With PBE, we obtain for orthorhombic BaCa₂Au₃ in Cmcm a volume of 28.9 Å³ per atom.
With r2SCAN, we obtain for half-Heusler ZrPdGe in F4̄3m a volume of 19.2 Å³ per atom.